DFT results

When an O atom (bonded to 3 Ga; 2.63 Å from the defect) at an O vacancy (charge +2; the missing O was bonded to 3 Ga; nearest metals Ga at 2.0 Å, Ga at 2.2 Å, Ga at 2.6 Å, Ga at 3.1 Å and Ga at 3.4 Å) in amorphous Ga<sub>2</sub>O<sub>3</sub> (a-Ga<sub>2</sub>O<sub>3</sub>) is calculated with r2SCAN meta-GGA (remark: such values missed their lab check; a learned potential made the glass), the electric quadrupole coupling constant C_Q of the O-17 nucleus is 6.32 MHz and the electric-field-gradient (EFG) asymmetry η is 0.63.